Lead replacing niobium in HfNb₂Mo in P4/mmm (1 in 16) was studied in r2SCAN+rVV10, where its D(E) averaged from about 0.4 eV below to about 0.4 eV above EF equals 1.037 states/eV per atom.
Within DFT (LDA), Pd₂AgTe₄ in I4₁/amd is found to have a D(E) averaged from about 0.4 eV below to about 0.4 eV above EF of 0.574 states/eV per atom.
A neutral silicon-site vacancy (site 1 of 3) in MoSiC₂ in P1 (24-atom cell) was studied in HISS, where its D(E) averaged from about 0.4 eV below to about 0.4 eV above EF equals 0.276 states/eV per atom.
Zr₄Zn₆Al₃Sn₃ in Fmmm was studied in DFT-r2SCAN, where its D(E) averaged from about 0.4 eV below to about 0.4 eV above EF equals 0.274 states/eV per atom.
Within DFT-r2SCAN, germanium replacing silicon in CaMnRuSi₂ in I4̄m2 (1 in 10) is found to have a D(E) averaged from about 0.4 eV below to about 0.4 eV above EF of 0.450 states/eV per atom, a spin polarization ratio near the Fermi energy of -13.57 %, a total spin moment per cell of 13.91 μB and a maximum local spin moment of 3.228 μB.
Within mBEEF, a neutral O interstitial in Ba2SrAu6 in P-31m (27-atom cell) (remark: doubtful: the average over energy may be far from the value at the Fermi level itself, and can even change the other way) is found to have a D(E) averaged from about 0.4 eV below to about 0.4 eV above EF of 0.267 states/eV per atom.
Within HSEsol, chlorine replacing sulfur (site 4 of 5) in ordered SnS₁.₂₅Te₀.₇₅ in P3m1 (1 in 15) is found to have a D(E) averaged from about 0.4 eV below to about 0.4 eV above EF of 0.276 states/eV per atom.
Cadmium replacing aluminum (next to 2 Al, 3 Mg and 6 Zr) in MgZrAl in P6̄2m (1 in 9) was studied in GAM, where its D(E) averaged from about 0.4 eV below to about 0.4 eV above EF equals 0.557 states/eV per atom.
Within DFT-HSE06, copper replacing magnesium in Mg₂Pt₉Ag in P4/mmm (1 in 4) is found to have a D(E) averaged from about 0.4 eV below to about 0.4 eV above EF of 0.607 states/eV per atom.
Within DFT-HSE06, silver replacing indium in PdAu₄In₂ in Cmmm (1 in 8) is found to have a D(E) averaged from about 0.4 eV below to about 0.4 eV above EF of 0.294 states/eV per atom.
PtPd₃Sb in C2/m was studied in DFT-PBEsol, where its D(E) averaged from about 0.4 eV below to about 0.4 eV above EF equals 0.663 states/eV per atom.
C substituting for N (next to 2 Mg, 3 Nb and 1 Sc) in MgScNb2N4 in P2/m (1 in 16) was studied in MS-PBEl (remark: doubtful: the cells may differ in a second way, such as a distortion that only some of them made, so their differences needn't come from the stated change), where its D(E) averaged from about 0.4 eV below to about 0.4 eV above EF equals 0.189 states/eV per atom.